First-principles data

DD-r2SCAN + one-dimensional multiphonon theory with HSE06 coupling gives Sn on Hf's site next to a vacancy of O in monoclinic HfO2 in P21/c (on the O site with 3 Hf neighbours at a mean 2.08 Å, net spin 0 μB at charge 0 and 1 μB at charge -1) (remark: from an extrapolated curve; near or past the s-wave limit, so it only shows fast capture; such values missed their lab check badly, and real capture can be far faster) a direct multiphonon capture cross-section at 300 K (electron capture at charge 0) of 2.4e-14 cm².
HSE06 + one-dimensional multiphonon theory gives antisite N on the Ga sublattice in GaN (total magnetic moment 0 μB for q = 0 and 1 μB for q = -1, metastable configuration at q = 0) (remark: other routes probably dominate; depends on where the coupling is taken; such values missed their lab check badly, and real capture can be far faster) a direct multiphonon capture cross-section at 300 K (hole capture at charge -1) of 2e-20 cm², a direct multiphonon capture cross-section at 150 K (hole capture at charge -1) of 1.1e-20 cm², a direct multiphonon capture cross-section at 450 K (hole capture at charge -1) of 5.8e-20 cm², a direct multiphonon capture coefficient at 300 K (hole capture at charge -1) of 2e-13 cm³/s and an activation energy of the capture cross-section near 300 K (hole capture at charge -1) of 0.05 eV.